Simulation summary

At the PBEsol level, UV2 (Fd-3m, #227) (remark: doubtful: the average over energy may be far from the value at the Fermi level itself, and can even change the other way) shows a density of states N(E) averaged over approximately EF ± 0.4 eV of 1.745 states/eV per atom.
At the r2SCAN+rVV10 level, Al substituting for Si (next to 6 Fe, 1 Ir and 6 Si) in Fe3IrSi4 (R3) (1 in 16) shows a density of states N(E) averaged over approximately EF ± 0.4 eV of 0.438 states/eV per atom, a spin polarisation of the electronic states near the Fermi level of -53.61 % and a total spin moment ms of the cell of 13.66 Bohr magnetons.
At the MS-PBEl level, TiRh2Al8 (Immm, #71) shows a density of states N(E) averaged over approximately EF ± 0.4 eV of 0.340 states/eV per atom.
According to r2SCAN, neutral antisite Ga on the In sublattice in ordered Ni3In0.5Ga0.5 (P4/mmm, #123) (supercell of 32 atoms) has a density of states N(E) averaged over approximately EF ± 0.4 eV of 0.702 states/eV per atom, a spin polarisation of the electronic states near the Fermi level of -51.20 %, a total spin moment ms of the cell of 7.487 Bohr magnetons and a maximum site-projected spin moment of 0.445 Bohr magnetons.
According to AM05, a neutral Al-on-La antisite in La3AlO (Pm-3m) (40-atom cell) has a density of states N(E) averaged over approximately EF ± 0.4 eV of 0.730 states/eV per atom.
According to PBEsol, a La atom occupying a Ba lattice site in BaPd5 (P6/mmm, #191) (1 out of 6) has a density of states N(E) averaged over approximately EF ± 0.4 eV of 0.847 states/eV per atom.
At the r2SCAN level, a neutral vacant W site (site 1 of 2) in W2MoAl3N6 (P3m1, #156) (supercell of 48 atoms) (remark: doubtful: the cells may differ in a second way, such as a distortion that only some of them made, so their differences needn't come from the stated change) shows a density of states N(E) averaged over approximately EF ± 0.4 eV of 0.310 states/eV per atom, a spin polarisation of the electronic states near the Fermi level of -13.86 %, a total spin moment ms of the cell of 1.706 Bohr magnetons and a maximum site-projected spin moment of 0.340 Bohr magnetons.
At the PBEsol level, a C atom occupying a N lattice site (site 4 of 4) in ordered Hf0.125Zr0.875N (C2/m, #12) (1 out of 24) shows a density of states N(E) averaged over approximately EF ± 0.4 eV of 0.318 states/eV per atom.